Formula; Symmetry; System; Theory; Computed minimum direct band gap [eV]
Mg2Cd3S4Se; Imm2; -; DD-r²SCANH; 3.329
AuGeTaO5; C2/c; at the lattice parameters of AgGeTaO5; HSE; 2.622